When Ba₂NiTcO₆ (barium nickel technetium oxide) (Fm3̄m) is calculated with r2SCAN+U, the heat of formation is -2.31 eV per atom. We ran DFT (r2SCAN) on TlAgCuF₅ (thallium silver copper fluoride) (C2/c) and found that its heat of formation is -1.68 eV per atom. We ran DFT (PBE) on V2AlB6 (C2/m) and found that its heat of formation is -0.48 eV per atom. When TlAuCl₂ (thallium gold chloride) (I4/mcm) is calculated with DFT (r2SCAN), the heat of formation is -0.76 eV per atom. When LuFe4Ge2 (Pnnm) is calculated with DFT (PBE), the heat of formation is -0.31 eV per atom. We ran r2SCAN+rVV10 on Mn₂ZrSe₄ (manganese zirconium selenide) (Cmmm) and found that its heat of formation is -1.17 eV per atom. We ran DFT (r2SCAN) on GaIrSe (gallium iridium selenide) (Pmn2₁) and found that its heat of formation is -0.41 eV per atom. When Na₂ZrS₃ (sodium zirconium sulfide) (Imm2) is calculated with DFT (r2SCAN), the heat of formation is -1.67 eV per atom. Measurements on CuBr (F-43m) find a formation enthalpy of -25.1 kcal/mol (sphalerite, 298 K). We ran r2SCANh on gamma-CuBr (F-43m) and found that its heat of formation is -0.44 eV per atom. We ran r2SCAN+rVV10 on FeTeI (Pmmn) and found that its heat of formation is -0.11 eV per atom. We ran DFT (r2SCAN) on LuBi(BO₃)₂ (P2₁) and found that its heat of formation is -2.63 eV per atom. We ran DFT (r2SCAN) on NaSbSe₂ (P2₁/c) and found that its heat of formation is -0.76 eV per atom. When Sr₂SeIBr (P2₁/m) is calculated with DFT (PBE), the heat of formation is -1.98 eV per atom. When AgBI₄ (I4̄) is calculated with DFT (r2SCAN), the heat of formation is -0.16 eV per atom. We ran DFT (PBE) on CuCr₂S₄ (copper chromium sulfide) (Cmmm) and found that its heat of formation is -0.35 eV per atom. When YbNiC₂ (ytterbium nickel carbide) (Cc) (spin-paired calculation) is calculated with DFT (r2SCAN), the heat of formation is -0.35 eV per atom. When La3Ir9Pb2B4 (P6/mmm) is calculated with DFT (r2SCAN), the heat of formation is -0.60 eV per atom. We ran DFT (r2SCAN) on La₅Mg intermetallic (R32) and found that its heat of formation is -0.04 eV per atom. When MgTiH4 (R-3m) is calculated with DFT (r2SCAN), the heat of formation is -0.37 eV per atom. We ran DFT (PBE) on CaPd2In (Fm-3m) and found that its heat of formation is -0.65 eV per atom. We ran r2SCAN+U on Co₂AsO₆ (Pnn2) and found that its heat of formation is -1.15 eV per atom. We ran DFT (PBE) on Nb4WSi3 (I4/mcm) and found that its heat of formation is -0.60 eV per atom. We ran DFT (PBE) on GdLuN₂ (gadolinium lutetium nitride) (R3̄m) and found that its heat of formation is -1.64 eV per atom. We ran DFT (r2SCAN) on Fe₃Be₂Ge (iron beryllium germanide) (P3̄m1) and found that its heat of formation is 0.05 eV per atom.